Computed values

HSE06 run on CuSbS (Pnma) finished: computed bandgap = 0.6 eV